First-principles data

Crystal & Symmetry & Theory & Result \\
\hline
AuHf2C & R3m, no. 160 & PET-OMAD-S (machine-learned potential) & G_H 60.84 GPa; VRH-averaged elastic modulus E 161.3 GPa; elastic constant C11 235.9 GPa; elastic constant C12 103.4 GPa; elastic constant C13 113.6 GPa; elastic constant C33 258.7 GPa \\
GaInAsSb & Cc, no. 9 & DFT-PBEsol & E_form -0.16 eV/atom \\
MnBaKCsBr6 & P3m1, no. 156 & DFT (r2SCAN) & electron effective mass 1.36 mₑ \\
distrontium germanide & Fm-3m, no. 225 & WC & ν_VRH 0.251; longitudinal sound velocity v_l (polycrystalline) 3.754 km s⁻¹; transverse acoustic velocity v_T in polycrystalline form 2.164 km s⁻¹; θ_D^el 215.8 K \\